DFT results

DFT-r2SCAN gives Co6Pd2FeNi (Amm2) (remark: doubtful: it includes the strain energy of another functional's geometry) a ΔE_mix vs. Cmcm Co3PdNi and Cmcm Co3PdFe of 2.425 meV/atom.